Computed values

* amorphous InGaZnO4 of low density (5.53 g/cm³), O atom (bonded to 1 In and 2 Ga; 3.99 Å from the defect) at an O vacancy (charge +2; the missing O was bonded to 2 In and 1 Ga; nearest metals In at 2.2 Å, Ga at 2.3 Å, In at 2.4 Å, In at 3.3 Å and Ga at 3.6 Å): LAK on r²SCAN geometries (remark: such values missed their lab check; a learned potential made the glass) ¹⁷O QCC (C_Q) 5.12 MHz